Task: estimate the DFT-r2SCAN result for an In atom (bonded to 5 O; 3.40 Å from the defect) at interstitial H (charge -1; as a hydroxyl; nearest metals Zn at 2.6 Å, In at 2.6 Å, In at 2.7 Å, Ga at 3.0 Å and In at 3.4 Å) in a-InGaZnO$_4$ cooled at a rate of 270 × 10¹² K/s (remark: not checked against measurements; a learned potential made the glass; metals trap two of the electrons, and in HSE06 such forms are almost never as stable as charge +1; without the cell's charged background, about 0.2 eV higher per unit of positive charge; with the core hole its sign may differ).
Answer: initial-state In 1s binding-energy shift (relative to its element's mean in the defect-free film) -0.30 eV and initial-state In 1s binding-energy shift (relative to the same atom without the defect) 0.16 eV